compound & symmetry & system & theory & result \\
\hline
Rh3Cu3In2 & R-3m & on the lattice of Rh3Cu3Al2 & PBE & mean distance to the nearest neighbour 2.578 Å; mean distance from the In site to its 14 nearest neighbours 2.781 Å \\
KLaNb2O6 & P4/mmm & +1.8% shear strain between [001] and [100] & r²SCAN & mean distance to the nearest neighbour 2.168 Å; shortest distance from Nb to its first shell of neighbours 1.986 Å; longest distance from Nb to its first shell of neighbours 2.032 Å \\
PbSi2CGe2 & P3m1 & on the lattice of HfSi2CGe2 & PBE & mean distance to the nearest neighbour 2.181 Å; mean distance from the Pb site to its 10 nearest neighbours 3.104 Å \\
ordered In$_{0.75}$Al$_{0.25}$N & R3m & +1.6% biaxial strain in the (0001) plane, other dimensions held & PBE & mean distance to the nearest neighbour 2.091 Å; shortest distance from Al to its first shell of neighbours 1.885 Å; longest distance from Al to its first shell of neighbours 2.093 Å \\